{"compound": "CoFe", "space_group": "Pm-3m", "system": "in shear on (110) along [1-11], other stresses relaxed", "method": "DFT (PBEsol)", "remark": "this method missed its lab check", "ideal shear strength (ISS) taken as the first peak in true stress [GPa]": 7.79, "τ_ideal/G": 0.108}
{"compound": "orthorhombic zirconium silicide ZrSi2", "space_group": "Cmcm", "system": "C49-type, c < a < b, shear on the (010) plane in the [001] direction, all other stresses relaxed", "method": "RPBE", "remark": "the same calculation in r2SCAN missed its lab check", "ideal shear strength (ISS) taken as the first peak in true stress [GPa]": 13.6}